NaZnHgGaO4 in I-4 was studied in HSE06, where its electron band mass equals 0.25 m₀.
Within r2SCAN+rVV10, an ultrathin sheet of CaPb2Br6 in C2/m (1-layer) is found to have an electron band mass of 0.46 m₀.
An ultrathin sheet of BiSbSe2Te in R3m (2 monolayers) was studied in PBEsol+D3, where its electron band mass equals 0.10 m₀.
BaTlAs in P3m1 was studied in r2SCAN, where its electron band mass equals 0.32 m₀.